| Formula | Symmetry | Functional | Result | measured |
|---|---|---|---|---|
| 4H-Ge | - | r²SCAN | mean linear thermal expansion (100 K) 2.9 ppm/K; mean linear thermal expansion (200 K) 5.7 ppm/K; mean linear thermal expansion (300 K) 6.5 ppm/K; mean linear thermal expansion (400 K) 6.9 ppm/K; mean linear thermal expansion (500 K) 7.1 ppm/K; mean linear thermal expansion (700 K) 7.2 ppm/K | Ge (Fd-3m): linear thermal expansion coefficient = 5.8 10⁻⁶/K (300 K) |
| BaTi4O9 | Pmmn | r²SCAN | mean linear thermal expansion (1000 K) 9.9 ppm/K | - |
| Cu3Au-type Pt3V | - | r²SCAN | mean linear thermal expansion (100 K) 6.5 ppm/K; mean linear thermal expansion (200 K) 8.3 ppm/K; mean linear thermal expansion (300 K) 8.8 ppm/K; mean linear thermal expansion (400 K) 8.9 ppm/K; mean linear thermal expansion (500 K) 9.0 ppm/K; mean linear thermal expansion (700 K) 9.1 ppm/K | - |
| 2H delafossite AlCuO2 | - | r²SCAN | mean linear thermal expansion (100 K) 1.8 ppm/K; mean linear thermal expansion (200 K) 4.5 ppm/K; mean linear thermal expansion (300 K) 6.3 ppm/K; mean linear thermal expansion (400 K) 7.4 ppm/K; mean linear thermal expansion (500 K) 8.0 ppm/K; mean linear thermal expansion (700 K) 8.6 ppm/K | AlCuO2 (delafossite, R-3m): linear thermal expansion coefficient = 4.1 10⁻⁶/K (along c) |
| WSeS | P-3m1, No. 164 | r2SCAN+rVV10 | mean linear thermal expansion (1000 K) 7.8 ppm/K; mean linear thermal expansion (1300 K) 7.9 ppm/K | - |
| SiO2 | I-42d, No. 122 | r²SCAN | mean linear thermal expansion (200 K) 5.4 ppm/K; mean linear thermal expansion (300 K) 7.7 ppm/K; mean linear thermal expansion (400 K) 9.0 ppm/K; mean linear thermal expansion (500 K) 9.7 ppm/K; mean linear thermal expansion (700 K) 10.4 ppm/K; mean linear thermal expansion (1000 K) 10.9 ppm/K | SiO2 (amorphous, fused silica): linear thermal expansion coefficient = 0.54 10⁻⁶/K (fiber) |
| α-GeTe | R3m | r2SCAN+rVV10 | mean linear thermal expansion (1000 K) 14.3 ppm/K | - |
| YCoGe2 | Cmcm | r²SCAN | mean linear thermal expansion (1000 K) 11.3 ppm/K | - |
| Ga7ScN8 | Cm, No. 8 | r²SCAN | mean linear thermal expansion (1300 K) 6.1 ppm/K | - |
| AsPO5 | P212121, No. 19 | r²SCAN | mean linear thermal expansion (100 K) 1.7 ppm/K; mean linear thermal expansion (200 K) 3.8 ppm/K; mean linear thermal expansion (300 K) 5.3 ppm/K; mean linear thermal expansion (400 K) 6.2 ppm/K; mean linear thermal expansion (500 K) 6.8 ppm/K; mean linear thermal expansion (700 K) 7.5 ppm/K | - |
| Mg2SeS | P3m1, No. 156 | r²SCAN | mean linear thermal expansion (200 K) 4.3 ppm/K; mean linear thermal expansion (300 K) 5.7 ppm/K; mean linear thermal expansion (400 K) 6.3 ppm/K; mean linear thermal expansion (500 K) 6.5 ppm/K; mean linear thermal expansion (700 K) 6.8 ppm/K; mean linear thermal expansion (1000 K) 6.9 ppm/K | - |
| Ni2HfGa | Fm-3m | r²SCAN | mean linear thermal expansion (1000 K) 12.8 ppm/K; mean linear thermal expansion (1300 K) 12.9 ppm/K | - |
| Al3GaO6 | P-1, No. 2 | r²SCAN | mean linear thermal expansion (1300 K) 7.3 ppm/K | - |
| Zn7MgSe8 | F-43m, No. 216 | r²SCAN | mean linear thermal expansion (100 K) 3.8 ppm/K; mean linear thermal expansion (200 K) 6.9 ppm/K; mean linear thermal expansion (300 K) 7.8 ppm/K; mean linear thermal expansion (400 K) 8.1 ppm/K; mean linear thermal expansion (500 K) 8.2 ppm/K; mean linear thermal expansion (700 K) 8.4 ppm/K | - |
| Pt4Mg8B | Fd-3m, No. 227 | r²SCAN | mean linear thermal expansion (1000 K) 12.2 ppm/K; mean linear thermal expansion (1300 K) 12.2 ppm/K | - |
| ScNiSr3O6 | C2/c, No. 15 | r2SCAN+U | mean linear thermal expansion (1000 K) 13.5 ppm/K | - |